Computed values

- Ir7 Rh2 in No. 162: MACE-MPA-0 (machine-learned potential) bulk modulus 408 GPa
- Ir1 Rh1 in No. 187: r2SCAN phonon-limited resistivity at 300 K 10.7 μΩ cm